First-principles data

According to DFT-PBEsol, Ti3VMn4B4 [Amm2, #38] has a volume of 10 Å³ per atom.